Computed values

Compound; Space group; Case; Method; Result
CaCdO₆SeZn; R3, No. 146; -; hybrid DFT (HSE06); median photon energy of the optical transitions 11.27 eV
AgSe₈Y₅; I4̄, No. 82; +1.12% shear, axes [001] and [100]; DFT-PBEsol; "median photon energy of the optical transitions 3.980 eV; total energy per atom referenced to zero strain 0.261 meV atom⁻¹; shear stress τ 0.334 GPa"
BaGeAs2O8; C2/m; +1.6% biaxial strain in the (001) plane; DFT-PBEsol; "median photon energy of the optical transitions 9.332 eV; total energy per atom referenced to zero strain 3.405 meV atom⁻¹; ⟨σ∥⟩ (tension positive) 2.700 GPa"
ordered Mg₀.₅Hg₀.₂₅Zn₀.₂₅S; Cm, No. 8; (010) in-plane biaxial strain of -1.5%; DFT-PBEsol; "median photon energy of the optical transitions 5.845 eV; total energy per atom referenced to zero strain 3.256 meV atom⁻¹; ⟨σ∥⟩ (tension positive) -1.449 GPa"
GaNaTe₂; P4̄m2, No. 115; -; WC; median photon energy of the optical transitions 3.929 eV
Cd₂PbRb₂Se₄; C2/m, No. 12; at p = 4 GPa; DFT (r2SCAN); median photon energy of the optical transitions 5.007 eV
BeCaO₂; I4̄2d, No. 122; (001) in-plane biaxial strain of +1.5%; DFT-PBEsol; "median photon energy of the optical transitions 9.084 eV; total energy per atom referenced to zero strain 3.387 meV atom⁻¹; ⟨σ∥⟩ (tension positive) 3.778 GPa"
BaO₂Zn; P4/nmm, No. 129; -; DFT-PBEsol; median photon energy of the optical transitions 7.662 eV
MgC2; P42/mnm; +1.6% biaxial strain in the (001) plane, other dimensions held; MGGAC; median photon energy of the optical transitions 7.670 eV
Mg₂O₄Pb; C2/m, No. 12; -; DFT-PBEsol; median photon energy of the optical transitions 6.496 eV
O₄SnSr₂; P4₂/ncm, No. 138; +0.5% [001] uniaxial strain; DFT-PBEsol; "median photon energy of the optical transitions 8.394 eV; total energy per atom referenced to zero strain 0.141 meV atom⁻¹; σ (uniaxial, tension positive) 0.747 GPa"
hexagonal CaH₂; -; relaxed from Cmcm; HSE06+BSE; median photon energy of the optical transitions 4.607 eV
GeHg₂Te₄; I4̄2m, No. 121; -; MS0; median photon energy of the optical transitions 2.878 eV
GaNaO₈W₂; P3̄m1, No. 164; -; DFT (r2SCAN); median photon energy of the optical transitions 8.614 eV
ordered Mg₀.₈Zn₀.₂S; R3̄m, No. 166; lattice parameters set to Mg₄ZnSe₅ values; DFT-PBEsol; median photon energy of the optical transitions 5.417 eV
Ca₄MgSe₆Sr; C2/m, No. 12; -; MS-PBEl; median photon energy of the optical transitions 6.253 eV